r2SCAN+SOC gives WRh3Al2 in P4/mmm a density of states within about 0.2 eV of the Fermi energy of 0.289 states/eV per atom.

PBEsol predicts that the (1 0 1) face of VW4Si3 in I4/mcm (slab thickness = 4.3 Å) has a density of states within about 0.2 eV of the Fermi energy of 0.525 states/eV per atom.

HSE06 predicts that BaIr2Sn2 in Fddd has a density of states within about 0.2 eV of the Fermi energy of 0.450 states/eV per atom.

HSEsol gives Ca2LaNi in P4mm a density of states within about 0.2 eV of the Fermi energy of 0.606 states/eV per atom and a mean magnitude of the group velocity on the Fermi surface of 4.368 10⁵ m/s.

HSE12 predicts that the (1 0 0) face of BaPdP in I41md (slab thickness = 8.7 Å) has a density of states within about 0.2 eV of the Fermi energy of 0.458 states/eV per atom.

vdW-DF3-opt2 predicts that LaTi2Ga4 in I4/mmm has a density of states within about 0.2 eV of the Fermi energy of 0.878 states/eV per atom.

r2SCAN-L predicts that the (0 0 1) face of SrZn in Pnma (slab thickness = 6.2 Å) (remark: doubtful) has a density of states within about 0.2 eV of the Fermi energy of 0.762 states/eV per atom.

HSE06 predicts that a thin film exposing the (110) face of Sr2Au2Bi (~14 Å thick, indexed on the ordered crystal's axes, outermost Sr replaced by La) has a density of states within about 0.2 eV of the Fermi energy of 0.372 states/eV per atom.

r2SCAN predicts that MgSc4C2S in P-6m2 has a density of states within about 0.2 eV of the Fermi energy of 0.467 states/eV per atom.

HSE06 predicts that the (0 0 1) face of LaPd4Ge2 in P42/mnm (slab thickness = 5.9 Å) has a density of states within about 0.2 eV of the Fermi energy of 0.652 states/eV per atom.

r2SCAN gives the (010) surface of PdCo3SiGe3 in Cm (3.6 Å film) a density of states within about 0.2 eV of the Fermi energy of 0.548 states/eV per atom.

WC predicts that the (10-10) surface of UHg2 in P6/mmm (17.6 Å film) has a density of states within about 0.2 eV of the Fermi energy of 1.739 states/eV per atom, a spin polarization P close to the Fermi level of 57.16 % and a maximum local spin moment of 2.736 μB.